Computed values

According to HSE06 on r²SCAN geometries, a Zn atom (bonded to 5 O; to 4 O without the defect; 3.55 Å from the defect) at an O vacancy holding one H (charge -1; as H on metal; the missing O was bonded to 2 In and 2 Zn; nearest metals Zn at 1.5 Å, In at 2.1 Å, In at 2.2 Å, Zn at 2.4 Å and In at 3.4 Å) in amorphous multicomponent oxide with In, Ga and Zn cations in a mole ratio of 2:1:1 (remark: such values missed their lab check; a learned potential made the glass; it may ionize in a larger cell; metals trap two of the electrons, and in HSE06 such forms are almost never as stable as charge +1) has a quadrupole coupling C_Q of ⁶⁷Zn of 15.7 MHz.

At the LAK on r²SCAN geometries level, an O atom (bonded to 2 In and 2 Zn at 1.93 to 2.45 Å) in amorphous multicomponent oxide with In, Ga and Zn cations in a mole ratio of 1:1:2 (defect-free, quenched sample 6) (remark: such values missed their lab check; a learned potential made the glass) shows a quadrupole coupling C_Q of ¹⁷O of -3.26 MHz.

According to DFT-r2SCAN, a Ga atom (bonded to 5 O; 3.29 Å from the defect) at interstitial H (charge +1; as a hydroxyl; nearest metals Zn at 2.2 Å, Ga at 2.3 Å, In at 2.4 Å, In at 2.6 Å and Zn at 2.7 Å) in a-InGaZnO$_{4}$ (remark: such values missed their lab check; a learned potential made the glass) has a quadrupole coupling C_Q of ⁷¹Ga of -19.4 MHz and a field-gradient asymmetry η of 0.36.

According to RPBE//rev-vdW-DF2, AlH(CH3)2* + RhCl(PF3)2* → AlH(CH3)2Cl* + Rh(PF3)2* on RhAl(110) (Al/Rh termination) (remark: this method puts whole depositions too far uphill; a bond is so stretched that an adsorbate may be little more than its pieces) has a reaction energy (each species adsorbed separately) of -0.82 eV.

According to DFT (LDA), anatase (TiO$_{2}$)_8 containing 1 substitutional Hf at Ti positions ((001) film at 0% biaxial strain, space group P-42m, the ideal anatase cell's axes a ≤ b, single domain at 0 K and fixed strain) (remark: the same calculation in r2SCAN+rVV10 missed its lab check) has a mean static permittivity of 48.4, a static permittivity normal to the film of 24.6, a static permittivity along a of 60.3, a static permittivity along b of 60.3 and a static permittivity along c of 24.6.

According to DFT-HSE06, interstitial Br in C [Fd-3m] (in the lowest form on its migration path) (remark: depends on the cell's size; the same calculation in r2SCAN missed its lab check) has a lowest principal value of the elastic dipole (positive if it expands the crystal) (charge -1, Fermi level at the valence band top) of 57.4 eV, a middle principal value of the elastic dipole (positive if it expands the crystal) (charge -1, Fermi level at the valence band top) of 57.7 eV and a highest principal value of the elastic dipole (positive if it expands the crystal) (charge -1, Fermi level at the valence band top) of 103.9 eV.

At the r²SCAN+rVV10 level, a single N adatom on 1L-MoS$_{2}$ (remark: the adatom is metastable, as it's lower once it enters or rearranges the surface) shows a distance to the nearest S atom (at its lowest site) of 1.53 Å, a height above the clean surface's outermost atom (at its lowest site) of 1.50 Å, a Bader charge (at its lowest site) of -1.04 e and a magnitude of its Hirshfeld spin moment (at its lowest site) of 0.64 μB.

At the B2GP-PLYP-D3(BJ)//ωB97X-D3(BJ) level, the gas-phase dissociative ionization e⁻ + La(iPr-fmd) → La⁺ + iPr-fmd + 2 e⁻ (iPr-fmd: N,N'-diisopropylformamidinato) (remark: not checked against measurements; a ground state's spin is unsure; an atom's spin-orbit lowering may be too small) shows a thermochemical threshold energy at 0 K of 10.32 eV.

At the ωB97X-D3(BJ) level, gaseous RhCp(PF3) (name: (cyclopentadienyl)(trifluorophosphine)rhodium) (remark: a ground state's spin is unsure) shows a zero-point energy of 2.575 eV.

According to DFT-PBEsol, wurtzite GaN with Zn on 8.33% of the cation sites and Hf on 8.33% of the cation sites ((0001) film at 0% biaxial strain, one quasi-random Ga40Zn4Hf4N48 cell, single domain) (remark: the same calculation in r2SCAN+rVV10 missed its lab check) has a piezoelectric constant d33,f of a clamped film (along its normal) of 3.63 pm/V.

According to DFT-r2SCAN, an O atom (bonded to 1 In and 3 Zn; 2.99 Å from the defect) at an O vacancy (charge 0; the missing O was bonded to 2 In and 2 Zn; nearest metals Zn at 2.1 Å, In at 2.3 Å, Zn at 2.3 Å, In at 2.5 Å and Zn at 2.9 Å) in amorphous multicomponent oxide with In, Ga and Zn cations in a mole ratio of 5:1:6 (remark: not checked against measurements; a learned potential made the glass; it may ionize in a larger cell; with the core hole its sign may differ) has an initial-state O 1s binding-energy shift (relative to its element's mean in the defect-free film) of 0.40 eV and an initial-state O 1s binding-energy shift (relative to the same atom without the defect) of -0.01 eV.

At the rev-vdW-DF2 level, the transition state of hydrogen in-diffusion at the scandium-terminated ScSi(010) surface (axes c < a < b, 1.7 H atoms/nm², between its most stable site on the surface and that up to 2.15 Å deep) shows a vibrational frequency of H in the fixed host (lower of two modes across the path) of 958 cm⁻¹ and a vibrational frequency of H in the fixed host (higher of two modes across the path) of 1736 cm⁻¹.

According to CCSD(T)//ωB97X-D3(BJ), Br-atom loss on electron ionization of gaseous MgClBr (products: MgCl⁺ + Br + 2 e⁻) (remark: not checked against measurements) has a thermochemical threshold energy at 0 K of 11.81 eV.

At the DFT-PBEsol level, the band of the Si-H stretch of SiH2 bonded to two Si (the higher in wavenumber of 2 such; one mode per cell) at the reacting site before the step Cl* + H* → HCl(g) (with one atom from each of two neighbouring top atoms that aren't dimerised (SiH-Cl and SiH-H); each site atom also has an outer H) on otherwise H-terminated Si(001)-2×1 (2.4 nm² cell) shows a harmonic wavenumber of 2146 cm-1.

According to optB88-vdW//rev-vdW-DF2, an adlayer of CHC on Si-terminated IrSi(011) (axes b < a < c) (1.57 nm² cell) (remark: not checked against measurements; the surface itself rearranges; a forced packing, past saturation) has a mean formation energy per adsorbate (12.7 per nm², against CH4(g) and H2(g)) of 4.16 eV.

At the DFT-r2SCAN level, an H atom (neighbours Zn at 1.75 Å (which has 4 O), Ga at 2.19 Å (4 O); nearest O at 2.02 and 2.40 Å) at interstitial H (charge 0; as H on metal; nearest metals Zn at 1.8 Å, Ga at 2.2 Å, In at 2.5 Å, Ga at 3.2 Å and Ga at 3.4 Å) in amorphous multicomponent oxide with In, Ga and Zn cations in a mole ratio of 2:3:1 (remark: a learned potential made the glass; the structure isn't a minimum in HSE06; this form is never the stable one in HSE06) shows an isotropic ¹H hyperfine coupling of 767 MHz, a principal ¹H hyperfine value (smallest in size) of 765 MHz, a principal ¹H hyperfine value (middle in size) of 767 MHz and a principal ¹H hyperfine value (largest in size) of 770 MHz.

At the r²SCAN+rVV10 level, a single In adatom on the Mo(110) surface (remark: this method missed its lab check on barriers) shows a hopping diffusion barrier in the easiest direction of 0.287 eV.

According to rev-vdW-DF2, atomic Br adsorbed on Si/Ti-terminated C54-TiSi2(131) (axes a < b < c) has a shortest bond from adsorbate Br to surface Ti of 2.39 Å.

At the r²SCAN+rVV10 level, GaMe3 adsorbed on 4H-SiC(0001), with one H on each top Si atom (coverage 1.02 per nm², intact) shows a deformation energy of the surface of 0.00 eV, a deformation energy of the adsorbate of 0.02 eV, an interaction energy of the deformed adsorbate and surface of -0.37 eV and a nonlocal dispersion term of the adsorption energy of -0.27 eV.

According to r²SCAN+rVV10 on r²SCAN geometries, an Mo atom dissolved interstitially in amorphous HfAl$_{2}$O$_{5}$ (charge +4, Fermi level at mid-gap, mean over cells' lowest sites) (remark: not checked against measurements; a learned potential made the glass; the glass settled further in some cells) has a solution energy (against bulk Mo) of 2.66 eV and a solution energy (against a free Mo atom) of -3.33 eV.

At the PBEsol (partly with r²SCAN force constants) + T-matrix and Boltzmann transport level, substitutional arsenic on the hafnium site in m-hafnium oxide (charge -1, no free-carrier scattering, 1e20 defects/cm³, averaged over directions) (remark: the same calculation in r2SCAN missed its lab check on dopants that give free carriers; the defect's scattering is probably a little low; the host's anharmonic force constants fit less well than usual) shows a lattice thermal conductivity at 200 K of 18.8 W/(m K), a lattice thermal conductivity at 400 K of 8.90 W/(m K) and a lattice thermal conductivity at 600 K of 6.05 W/(m K).

At the harmonic transition-state theory on rev-vdW-DF2 level, the reaction Si2* → 2 Si* on Si-terminated PtSi(011) (axes b < a < c) (remark: this method missed its lab check on barriers) shows a log10 of the forward rate constant in s⁻¹ (200 °C) of 6.9, a log10 of the forward rate constant in s⁻¹ (300 °C) of 8.0, a log10 of the forward rate constant in s⁻¹ (400 °C) of 8.7 and a log10 of the backward rate constant in s⁻¹ (300 °C, per site at unit coverages) of 10.1.

According to RPBE//rev-vdW-DF2, cyclo[C(C(CH$_{2}$)$_{2}$)CH(O)CHC(CH$_{2}$)CHCH] adsorbate on the (0001) surface of ruthenium (remark: the same calculation in rev-vdW-DF2 missed its lab check) has a formation energy (against CH4(g), H2O(g) and H2(g)) of 11.62 eV.

At the DFT (LDA) level, monoclinic (P21/c) ZrO2 with Mg on 9.38% of the cation sites and compensating vacancies on 4.69% of the O sites (stress-free, one quasi-random Zr29Mg3O61 cell) (remark: not checked against measurements) shows a mean optical permittivity of 5.02.

At the DFT-HSE06 level, an O vacancy near the interface of amorphous Al$_{2}$O$_{3}$ on cubic bixbyite In$_{2}$O$_{3}$(001) (2.4 Å into the bixbyite In2O3 from interface 1, total charge +2, reaction: H in the O vacancy + H on a nearby anion → the vacancy + H2) (remark: one path at one site in one model; not checked against measurements) shows a reverse barrier of 0.17 eV.

At the DFT (LDA) level, Zn-Si co-doped wurtzite Al$_{0.75}$Sc$_{0.25}$N with 4.17% Zn and 4.17% Si on the cation sites (stress-free, one quasi-random Al32Sc12Si2Zn2N48 cell) (remark: not checked against measurements) shows a lattice constant a of 3.199 Å and a lattice constant c of 4.950 Å.

At the PBE0-D3(BJ)//ωB97X-D3(BJ) level, the gas-phase dissociation Ir(EtCp)(C2H4) → Ir(C2H4) + EtCp (remark: not checked against measurements) shows a bond dissociation energy at 0 K of 3.97 eV.

According to DD-r²SCAN, substitutional fluorine on the oxygen site neighboring substitutional nitrogen on the oxygen site in monoclinic ordered Hf$_{0.5}$Zr$_{0.5}$O$_{2}$ [No. 7] (an ordered alloy, in its lowest form at each charge) (remark: not checked against measurements) has a relaxation volume (charge 0) of 2.3 Å³, a slope of the formation energy with tensile biaxial strain in the (001) plane (charge 0) of -27 meV/% and a slope of the formation energy with tensile strain under uniaxial stress along [100] (charge 0) of 1 meV/%.

At the DFT-r2SCAN level, a platinum interstitial defect in bixbyite indium oxide [No. 206] shows a distance from the Pt atom to its nearest neighbour, O (charge +4) of 2.06 Å, a distance from the Pt atom to its nearest neighbour, O (charge +3) of 2.08 Å and a distance from the Pt atom to its nearest neighbour, O (charge +2) of 1.98 Å.

At the r²SCAN ΔSCF level, a nitrogen-on-oxygen antisite defect neighboring a missing oxygen atom in sinoite (disilicon dinitride oxide) (charge -1, atom: Si with 4 N at 1.62 to 1.77 Å, 1.6 Å from the defect) (remark: such values missed their lab check; the frozen core may make Si's shifts 10 to 20% too large) shows a core-level Si 2p binding-energy shift (relative to the perfect crystal) of -1.96 eV, an initial-state part of the Si 2p shift (relative to the perfect crystal) of -1.78 eV and a final-state (screening) part of the Si 2p shift (relative to the perfect crystal) of -0.18 eV.

At the HSE06 + Boltzmann transport with a constant mean free path level, tetragonal In$_{4}$K [No. 139] (r2SCAN structure) (remark: not checked against measurements) shows a transverse orbital magnetoresistance Δρ/ρ (averaged over three axes, with field times mean free path at 100 T nm) of 3.2 %, a transverse orbital magnetoresistance Δρ/ρ (averaged over three axes, with field times mean free path at 1000 T nm) of 81 %, a longitudinal orbital magnetoresistance Δρ/ρ (averaged over three axes, with field times mean free path at 100 T nm) of 1.3 % and a longitudinal orbital magnetoresistance Δρ/ρ (averaged over three axes, with field times mean free path at 1000 T nm) of 18 %.

At the ωB97M-V//ωB97X-D3(BJ) level, gaseous CuF(OH) (name: fluoro(hydroxo)copper) shows a change in the anion's energy on relaxing from the neutral's geometry of -0.12 eV.